r²SCAN+rVV10 gives Zr$_{3}$AlN(010) on top of Mg(0001) a separation work of 2.24 J/m², a shortest interatomic distance across the interface of 2.94 Å and a work function difference (Zr$_{3}$AlN minus Mg) of 0.160 eV.

r²SCAN+rVV10 predicts that YCu$_{5}$(10$\bar{1}$0) on top of Zr$_{2}$Ni(101) has a separation work of 3.41 J/m², a shortest interatomic distance across the interface of 2.46 Å and a work function difference (YCu$_{5}$ minus Zr$_{2}$Ni) of 0.769 eV.